First-principles data

At the ωB97M-V//ωB97X-D3(BJ) level, the encounter complex for gas-phase conversion of TiH3F and BH3 into TiH4 and BH2F by ligand exchange (2S+1 = 1) (remark: not checked against measurements) shows an enthalpy at 298 K relative to the separated reactants of -222.4 kJ/mol.
According to r2SCAN-D4//ωB97X-D3(BJ), the reactant complex of the gas-phase ligand exchange SnCl2 + SiH3N(CH3)2 → Sn(N(CH3)2)Cl + SiH3Cl (2S+1 = 1) (remark: not checked against measurements) has an enthalpy at 298 K relative to the separated reactants of -83.7 kJ/mol.
At the PW6B95-D3(BJ)//ωB97X-D3(BJ) level, the product complex of the gas-phase abstraction Rh(C2H4)2(acac) + O → Rh(CH3C(O)CHC(CH2)O)(C2H4)2 + OH (triplet; acac: acetylacetonate) (remark: not checked against measurements) shows an enthalpy at 298 K relative to the separated reactants of -147.1 kJ/mol.
At the PBE0-D3(BJ)//ωB97X-D3(BJ) level, the reactant complex of the gas-phase oxidative addition RhCp + SiHCl3 → RhH(SiCl3)Cp (multiplicity = 3) (remark: not checked against measurements) shows an enthalpy at 298 K relative to the separated reactants of -71.3 kJ/mol.
At the r2SCAN-D4//ωB97X-D3(BJ) level, the pre-reactive complex for the protonolysis reaction TaBr2F3 + HF → TaBrF4 + HBr in the gas phase (2S+1 = 1) (remark: not checked against measurements) shows an enthalpy at 298 K relative to the separated reactants of -38.0 kJ/mol.
At the ωB97M-V//ωB97X-D3(BJ) level, an intermediate in the gas-phase exchange of ligands between Ir(CH3)F5 and Al(CH3)3 to give Ir(CH3)2F4 and Al(CH3)2F (quartet, reactive bonds: old Ir-F and new Al-F only) (remark: not checked against measurements; strong spin-orbit coupling is left out) shows an enthalpy at 298 K relative to the separated reactants of -314.0 kJ/mol.
At the PW6B95-D3(BJ)//ωB97X-D3(BJ) level, the reactant complex of the gas-phase abstraction Rh(EtCp)(CO)2 + CH3 → Rh(cyclo[C(CH2CH2)CHCHCHCH])(CO)2 + CH4 (S = 1/2) (remark: not checked against measurements) shows an enthalpy at 298 K relative to the separated reactants of -3.2 kJ/mol.
At the ωB97M-V//ωB97X-D3(BJ) level, the pre-reaction complex of the gas-phase ligand exchange Ta(CH3)3Cl2 + SiH3N(CH3)2 → Ta(N(CH3)2)(CH3)2Cl2 + SiH3CH3 (2S+1 = 1) (remark: not checked against measurements) shows an enthalpy at 298 K relative to the separated reactants of -24.1 kJ/mol.
At the PBE0-D3(BJ)//ωB97X-D3(BJ) level, an intermediate of the gas-phase ligand exchange Ni(tmeda)Cl2 + AlI3 → Ni(tmeda)ClI + AlClI2 (triplet, with both the old and the new bonds; tmeda: tetramethylethylenediamine) (remark: not checked against measurements) shows an enthalpy at 298 K relative to the separated reactants of -137.9 kJ/mol.
According to PW6B95-D3(BJ)//ωB97X-D3(BJ), an intermediate in the gas-phase exchange of ligands between HfI4 and BCl3 to give HfClI3 and BCl2I (spin multiplicity 1, containing both the breaking and the forming bonds) (remark: not checked against measurements) has an enthalpy at 298 K relative to the separated reactants of -8.3 kJ/mol.